Ba3SnTe3S (space group Cm, monoclinic) was studied in DFT (PBEsol), where its mean electron effective mass equals 0.32 m_e.

W3MoO12 (space group I4mm) (+2% biaxial strain in the (110) plane) was studied in r2SCAN meta-GGA (remark: doubtful), where its mean electron effective mass equals 0.27 m_e.

Within HSE06 hybrid DFT, palmierite-type Sr3V2O8 ((0001) biaxial strain, ε = -1.5%) is found to have a mean electron effective mass of 1.86 m_e.

paraelectric BaAl2O4 ((0001) biaxial strain, ε = -1.2%) was studied in DFT (PBEsol), where its mean electron effective mass equals 0.43 m_e.